Task: estimate the DFT (LDA) result for CdZn3S2Te2 (P-4m2) (+1.6% biaxial strain in the (001) plane, other dimensions held).
Answer: energy relative to the unstrained cell 5.064 meV/atom and mean in-plane stress, positive in tension 2.001 GPa

Task: estimate the PET-OMat-S (machine-learned potential) result for trigonal InGaAs2 (No. 156) (-1% biaxial strain in the (0001) plane).
Answer: energy relative to the unstrained cell 1.993 meV/atom and mean in-plane stress, positive in tension -1.225 GPa

Task: estimate the DFT-PBEsol result for tetragonal Ti2TaNbRu4 (No. 123) (+0.8% biaxial strain in the (001) plane) (remark: doubtful).
Answer: energy relative to the unstrained cell 1.607 meV/atom

Q: What does DFT-r2SCAN give for baddeleyite-type TiO2 (+3% shear strain between [001] and [010])?
A: The energy relative to the unstrained cell is 1.986 meV/atom and the shear stress is 2.167 GPa.

Task: estimate the PET-OMAD-S (machine-learned potential) result for InAl2BP4 (P3m1) (+1.5% uniaxial strain along [0001], other dimensions held).
Answer: energy relative to the unstrained cell 2.791 meV/atom and uniaxial stress, positive in tension 3.030 GPa

Q: What does SevenNet-l3i5+D3(BJ) (machine-learned potential) give for trigonal Ga4TeSe2S (No. 156) (+1% uniaxial strain along [11-20])?
A: The energy relative to the unstrained cell is 0.383 meV/atom and the uniaxial stress, positive in tension is 0.486 GPa.

Q: What does r2SCAN+D3(BJ) give for orthorhombic ZrGeTe4 (No. 36) (+2.25% shear strain between [100] and [001])?
A: The energy relative to the unstrained cell is 1.039 meV/atom and the shear stress is 0.497 GPa.

Task: estimate the DFT-PBE result for 2H-ScCuO2 (No. 194) (+1.6% biaxial strain in the (0001) plane, other dimensions held).
Answer: energy relative to the unstrained cell 4.952 meV/atom and mean in-plane stress, positive in tension 4.005 GPa

Q: What does PET-OMAD-S+D3(BJ) (machine-learned potential) give for trigonal Sn3SiGe4 (No. 156) (-2.4% biaxial strain in the (11-20) plane)?
A: The energy relative to the unstrained cell is 9.660 meV/atom and the mean in-plane stress, positive in tension is -2.454 GPa.

Task: estimate the RPBE result for NaTi2CAs (P4mm) (-3.6% uniaxial strain along [100], other dimensions held).
Answer: energy relative to the unstrained cell 11.29 meV/atom and uniaxial stress, positive in tension -4.771 GPa

Q: What does DFT-PBE give for monoclinic GeSiO4 (No. 5) (+1.2% uniaxial strain along [100])?
A: The energy relative to the unstrained cell is 0.255 meV/atom and the uniaxial stress, positive in tension is 0.679 GPa.

Q: What does DFT-PBEsol give for cubic Cs2SeBr6 (No. 225) (-1% biaxial strain in the (001) plane)?
A: The energy relative to the unstrained cell is 0.423 meV/atom and the mean in-plane stress, positive in tension is -0.207 GPa.

Task: estimate the CHGNet 0.3.0+D3(BJ) (machine-learned potential) result for trigonal Rb4TiPtBr12 (No. 164) (+1.6% biaxial strain in the (0001) plane, other dimensions held).
Answer: energy relative to the unstrained cell 1.700 meV/atom and mean in-plane stress, positive in tension 0.527 GPa

Task: estimate the DFT-PBEsol result for HfTi3O8 (Cmmm) (-1.5% biaxial strain in the (010) plane) (remark: doubtful).
Answer: energy relative to the unstrained cell 10.41 meV/atom

Q: What does PBE+D3(BJ) give for Ta2WMoSe8 (Pmm2) (+1.2% biaxial strain in the (010) plane)?
A: The energy relative to the unstrained cell is 3.417 meV/atom and the mean in-plane stress, positive in tension is 2.293 GPa.

Task: estimate the DFT (LDA) result for Mg2Zn3O5 (Cm) (+1.5% uniaxial strain along [100], other dimensions held).
Answer: energy relative to the unstrained cell 1.703 meV/atom and uniaxial stress, positive in tension 3.533 GPa